Ga solute at the Σ5(210)[001] STGB in fcc Ag (one solute per 0.75 nm² of boundary area) was studied in DFT-PBEsol (remark: the same calculation in r2SCAN missed its lab check), where its segregation energy from a substitutional site in bulk Ag (negative if bound) (most stable site) equals -0.38 eV.